First-principles data

stibnite Sb2S3 in Pnma, Cd on Sb's site, on the 4c site with 6 S neighbours at a mean 2.84 Å
functional: hybrid DFT (HSE06)
nearest-neighbor Cd-S distance (charge state +1): 2.56 Å
off-center displacement of Cd (charge state +1): 0.87 Å
nearest-neighbor Cd-S distance (charge state -1): 2.54 Å
off-center displacement of Cd (charge state -1): 0.53 Å

Ge4SeS3 in P-1, Cd on Ge's site, an ordered alloy, on the 2i site with 3 S neighbours at a mean 2.44 Å
functional: hybrid DFT (HSE06)
nearest-neighbor Cd-S distance (charge state 0): 2.56 Å
off-center displacement of Cd (charge state 0): 0.33 Å
nearest-neighbor Cd-S distance (charge state -2): 2.64 Å
off-center displacement of Cd (charge state -2): 0.34 Å